1. rock-salt magnesium oxide, magnesium-site vacancy neighboring a scandium-for-magnesium substitution: HSE06 hybrid DFT (+2/+1) charge transition level above the VBM 0.04 eV, (+2/+1) charge transition level below the CBM 6.50 eV, (+1/0) charge transition level above the VBM 0.38 eV, donor ionization energy (+1/0) 6.16 eV, acceptor ionization energy (0/-1) 0.74 eV, (0/-1) charge transition level below the CBM 5.80 eV